{"compound": "hexagonal Y3RhIn2Al3", "space_group": "P-62m", "method": "r²SCAN", "G-modulus [GPa]": 57.4, "tensile modulus [GPa]": 140, "negative ratio of transverse to axial strain": 0.22, "crystallographic density D_x [g cm⁻³]": 5.76, "B [GPa]": 83.5, "Ranganathan–Ostoja-Starzewski anisotropy index": 0.29}
{"compound": "monoclinic Tl2InUTe4", "space_group": "P2/m", "method": "r2SCAN+rVV10", "average volume per atom [Å3/atom]": 34.2}
{"compound": "tetragonal ScRh2Sn", "space_group": "P4/mmm", "method": "r²SCAN", "Sc 3d projected DOS at the Fermi level (states/eV per Sc atom)": 0.33, "Rh 4d projected DOS at the Fermi level (states/eV per Rh atom)": 0.36, "Sn 5s projected DOS at the Fermi level (states/eV per Sn atom)": 0.095, "Sn 5p projected DOS at the Fermi level (states/eV per Sn atom)": 0.23}
{"compound": "monoclinic NaLiP2O6", "space_group": "C2/c", "method": "r²SCAN", "3p-projected electron count per P site in the occupied bands": 1.2, "VBM-referenced center of mass of the occupied P 3p partial DOS [eV]": -5.32, "2p-projected electron count per O site in the occupied bands": 5.1, "VBM-referenced center of mass of the occupied O 2p partial DOS [eV]": -2.48}
{"compound": "cubic ScMgCu2", "space_group": "Fm-3m", "method": "r²SCAN", "ω_p [eV]": 5.87, "rms band velocity at the Fermi level [×10⁵ m/s]": 6.03, "product of resistivity and mean free path [×10⁻¹⁶ Ω m²]": 9.07}
{"compound": "C12H14N4", "space_group": "P-1", "method": "r2SCAN+rVV10", "E_f [eV/atom]": -0.05}
{"compound": "triclinic C26H12N4S2", "space_group": "P-1", "method": "r2SCAN+rVV10 shifted to the HSE06 gap", "refractive index (589 nm, 49° from c)": 4.45, "index of refraction at 29° to the a-axis for a wavelength of 589 nm": 1.46, "index of refraction at 589 nm along a principal axis tilted 34° from b": 2.19}
{"compound": "VCo2Ga3", "space_group": "P4/mmm", "method": "r²SCAN", "magnetization M [μ_B/atom]": 0.00}
{"compound": "monoclinic Ag3Ga8Al2", "space_group": "C2/m", "method": "r²SCAN", "distance between nearest gallium atoms [Å]": 2.55, "shortest Ga–Al bond length [Å]": 2.57, "shortest Ag–Ga bond length [Å]": 2.69}
{"compound": "triclinic SrGa2(P2O7)2", "space_group": "P-1", "method": "r²SCAN", "average volume per atom [Å3/atom]": 11.8}
{"compound": "rhombohedral BaZn2Ga", "space_group": "R-3m", "method": "r²SCAN", "lightness in the CIE L*a*b* color space": 77, "colour parameter a*": -5, "b* coordinate in CIELAB colour space": 3, "C*": 6}
{"compound": "Zr3CoAl3Si2", "space_group": "P-62m", "method": "r²SCAN", "average volume per atom [Å3/atom]": 16.4}
{"compound": "rhombohedral Zr2VMo3", "space_group": "R-3m", "method": "r²SCAN", "distance between nearest molybdenum atoms [Å]": 2.66, "shortest V–Mo bond length [Å]": 2.67, "shortest Zr–V bond length [Å]": 3.12}
{"compound": "C14H26N2O8", "space_group": "C2", "method": "r2SCAN+rVV10", "VB1–VB2 splitting [eV]": 0.00}
{"compound": "orthorhombic Ca3Ti2O7", "space_group": "Imm2", "method": "r²SCAN", "m_e* [m_e]": 0.97}
{"compound": "orthorhombic La2NBr2F", "space_group": "Ibam", "method": "r²SCAN", "computed minimum vertical gap between the valence and conduction bands [eV]": 3.07}